Calculated properties

crystal  system  theory  remark  shortest Cl(adsorbate)-Pt(surface) bond length [Å]
atomic Cl adsorbed on bare Pt(111)  coverage 0.94 per nm²  r2SCAN+rVV10  the program warned about an electronic state  2.46